Relaxed structures from a DFT study of Se on P's site next to interstitial H in InP (F-43m)

They can include metastable forms, forms that only their symmetry keeps from distorting, and reference structures, such as a clean host or a free molecule. Many lattices were held, and may come from another functional. Learned potentials proposed many of the starting structures, and made any amorphous part.

A supercell with the defect (1 H, 32 In, 31 P and 1 Se atoms), relaxed in r2SCAN:
65
Lattice="0 0 11.8134 0 11.8135 0 -11.8135 0 0" pbc="T T T"
In -11.811 0.002 0.009
In -8.856 2.957 0.003
In -2.959 2.956 0.002
In -0.005 5.895 0.008
In -8.854 8.856 0.007
In -5.923 11.806 0.012
P -4.423 7.382 1.435
P -10.331 1.477 1.479
P -4.436 1.477 1.464
P -7.379 4.43 1.48
P -1.497 4.432 1.474
P -10.332 7.378 1.465
P -7.372 10.308 1.485
P -1.474 10.336 1.477
In -2.944 0.026 2.933
In -0.006 2.968 2.933
In -11.786 8.871 2.933
In -8.846 11.805 2.934
In -5.915 2.937 2.952
In -8.876 5.899 2.952
In -2.985 5.934 2.976
In -5.873 8.822 2.988
P -7.404 1.478 4.428
P -1.474 1.488 4.422
P -10.338 4.412 4.429
P -4.436 4.393 4.425
P -1.376 7.347 4.389
P -7.425 7.377 4.432
H -4.442 7.367 4.416
P -10.326 10.342 4.426
P -4.464 10.444 4.4
In -3.362 8.454 5.5
In -5.932 0.031 5.918
In -11.763 0.059 5.858
In -8.868 2.954 5.91
In -2.958 2.955 5.899
In -11.792 5.892 5.915
In -5.885 5.932 5.874
In -8.867 8.86 5.904
Se -1.535 10.278 7.323
P -10.336 1.478 7.404
P -4.435 1.49 7.384
P -7.385 4.428 7.364
P -1.478 4.428 7.381
P -10.327 7.38 7.389
P -7.385 10.335 7.384
P -4.474 7.344 7.485
In -8.85 0 8.862
In -3.001 0.058 8.909
In -5.923 2.968 8.856
In -0.006 2.968 8.862
In -8.849 5.892 8.855
In -2.946 5.889 8.879
In -11.761 8.82 8.912
In -5.929 8.872 8.885
P -7.38 1.476 10.34
P -1.464 1.48 10.344
P -10.333 4.429 10.339
P -4.433 4.415 10.339
P -7.396 7.379 10.341
P -1.472 7.38 10.342
P -10.326 10.346 10.347
P -4.432 10.341 10.344
In -5.908 5.906 11.8
In -2.951 8.863 11.804

A supercell with the defect (1 H, 32 In, 31 P and 1 Se atoms), relaxed in HSE06:
65
Lattice="0 0 11.8134 0 11.8135 0 -11.8135 0 0" pbc="T T T"
In -11.811 0.003 0.01
In -8.855 2.957 0.002
In -2.959 2.956 0.004
In -0.004 5.894 0.009
In -8.854 8.856 0.007
In -5.923 11.805 0.012
P -4.425 7.382 1.437
P -10.331 1.477 1.479
P -4.436 1.476 1.465
P -7.379 4.431 1.479
P -1.497 4.432 1.474
P -10.332 7.378 1.466
P -7.373 10.309 1.485
P -1.475 10.337 1.476
In -2.944 0.026 2.934
In -0.005 2.968 2.934
In -11.787 8.872 2.933
In -8.845 11.805 2.935
In -5.915 2.937 2.952
In -8.873 5.9 2.953
In -2.985 5.932 2.974
In -5.874 8.823 2.987
P -7.404 1.478 4.429
P -1.473 1.488 4.424
P -10.337 4.414 4.428
P -4.436 4.395 4.424
P -1.38 7.346 4.386
P -7.421 7.378 4.433
H -4.449 7.36 4.411
P -10.327 10.341 4.426
P -4.466 10.441 4.399
In -3.367 8.449 5.495
In -5.931 0.03 5.918
In -11.763 0.056 5.861
In -8.868 2.954 5.91
In -2.958 2.956 5.899
In -11.792 5.893 5.913
In -5.886 5.929 5.876
In -8.866 8.86 5.904
Se -1.528 10.284 7.332
P -10.336 1.478 7.404
P -4.434 1.49 7.384
P -7.386 4.427 7.365
P -1.477 4.43 7.38
P -10.328 7.38 7.388
P -7.386 10.337 7.384
P -4.475 7.343 7.481
In -8.851 0 8.864
In -2.999 0.059 8.91
In -5.922 2.967 8.857
In -0.005 2.969 8.861
In -8.848 5.891 8.855
In -2.945 5.89 8.879
In -11.76 8.819 8.913
In -5.928 8.872 8.883
P -7.38 1.476 10.34
P -1.464 1.483 10.345
P -10.334 4.429 10.339
P -4.432 4.416 10.338
P -7.397 7.38 10.339
P -1.471 7.38 10.342
P -10.327 10.346 10.348
P -4.432 10.341 10.343
In -5.907 5.907 11.8
In -2.951 8.863 11.805

A supercell with the defect (1 H, 32 In, 31 P and 1 Se atoms), relaxed in PBEsol:
65
Lattice="0 0 11.8134 0 11.8135 0 -11.8135 0 0" pbc="T T T"
In -11.81 0 0.009
In -8.856 2.957 0.004
In -0.004 5.893 0.008
In -8.85 8.854 0.012
In -5.924 11.804 0.013
P -4.422 7.382 1.438
P -10.332 1.476 1.479
P -4.437 1.479 1.462
P -7.38 4.431 1.48
P -1.5 4.431 1.471
P -10.332 7.377 1.466
P -7.367 10.305 1.491
P -1.475 10.336 1.477
In -2.943 0.03 2.932
In -0.006 2.968 2.933
In -11.785 8.872 2.933
In -8.846 11.805 2.933
In -5.915 2.938 2.952
In -8.875 5.9 2.954
In -2.981 5.933 2.972
In -5.865 8.823 2.995
P -7.406 1.479 4.427
P -1.474 1.492 4.423
P -10.338 4.413 4.428
P -4.438 4.401 4.422
P -1.378 7.346 4.387
P -7.421 7.377 4.434
H -4.456 7.364 4.406
P -10.326 10.342 4.426
P -4.461 10.448 4.404
In -3.362 8.454 5.501
In -5.935 0.034 5.919
In -11.765 0.058 5.861
In -8.871 2.953 5.912
In -2.962 2.958 5.896
In -11.793 5.892 5.915
In -5.887 5.932 5.878
In -8.868 8.859 5.903
Se -1.541 10.272 7.316
P -10.335 1.476 7.406
P -4.438 1.493 7.384
P -7.387 4.428 7.363
P -1.479 4.427 7.38
P -10.328 7.379 7.389
P -7.384 10.333 7.384
P -4.475 7.343 7.484
In -2.999 0.058 8.905
In -5.925 2.968 8.857
In -0.005 2.968 8.861
In -8.85 5.891 8.856
In -2.945 5.889 8.88
In -11.76 8.825 8.911
In -5.928 8.872 8.889
In -8.847 11.81 8.863
P -7.38 1.475 10.341
P -1.461 1.478 10.342
P -10.333 4.428 10.34
P -4.434 4.416 10.338
P -7.396 7.378 10.341
P -1.47 7.38 10.341
P -4.432 10.342 10.345
P -10.321 10.344 10.351
In -2.958 2.953 11.808
In -5.907 5.906 11.802
In -2.95 8.862 11.804

A supercell with the defect (1 H, 32 In, 31 P and 1 Se atoms), relaxed in RPBE:
65
Lattice="0 0 11.8134 0 11.8135 0 -11.8135 0 0" pbc="T T T"
In -11.809 0.003 0.011
In -8.855 2.958 0.001
In -0.007 5.89 0.011
In -8.854 8.856 0.01
In -5.926 11.804 0.016
P -4.421 7.383 1.433
P -10.33 1.478 1.479
P -4.437 1.479 1.462
P -7.38 4.431 1.48
P -1.502 4.43 1.473
P -10.334 7.376 1.466
P -7.367 10.302 1.492
P -1.474 10.337 1.477
In -2.941 0.032 2.93
In -0.006 2.969 2.932
In -11.783 8.876 2.933
In -8.844 11.804 2.932
In -5.916 2.938 2.951
In -8.876 5.9 2.953
In -2.981 5.937 2.977
In -5.861 8.82 2.998
P -7.406 1.479 4.428
P -1.474 1.492 4.423
P -10.338 4.411 4.429
P -4.437 4.398 4.422
P -1.37 7.348 4.391
P -7.425 7.377 4.433
H -4.45 7.371 4.41
P -10.325 10.344 4.427
P -4.458 10.454 4.406
In -3.35 8.466 5.512
In -5.935 0.035 5.92
In -11.768 0.056 5.86
In -8.871 2.952 5.912
In -2.962 2.958 5.896
In -11.79 5.89 5.918
In -5.884 5.936 5.878
In -8.868 8.86 5.903
Se -1.558 10.256 7.3
P -10.338 1.473 7.408
P -4.437 1.493 7.384
P -7.386 4.429 7.362
P -1.479 4.427 7.38
P -10.327 7.38 7.389
P -7.384 10.332 7.383
P -4.472 7.346 7.491
In -3.002 0.054 8.903
In -5.926 2.968 8.856
In -0.005 2.969 8.861
In -8.849 5.891 8.855
In -2.943 5.888 8.881
In -11.764 8.824 8.907
In -5.93 8.873 8.89
In -8.847 11.809 8.862
P -7.38 1.474 10.34
P -1.46 1.474 10.339
P -10.334 4.429 10.339
P -4.434 4.414 10.338
P -7.399 7.378 10.342
P -1.469 7.379 10.341
P -10.326 10.345 10.348
P -4.433 10.342 10.346
In -2.957 2.95 11.807
In -5.907 5.906 11.8
In -2.947 8.864 11.802
